Simulation summary

[r2SCAN+rVV10] amorphous SiO₂ with 4.1×10¹⁴ OH/cm², reaction O-SiH2I* + H2O → O-SiH2(OH)* + HI (co-reactant's ligand exchange; following O-H* + SiH2I2 → O-SiH2I* + HI; the grafted Si is bonded to one O of the surface), 1.45 nm² cell (remark: one patch of a glass that a learned potential made): q_Bader of the reacting Si atom at the TS = 2.91 e, q_Bader of the reacting I atom at the TS = -0.59 e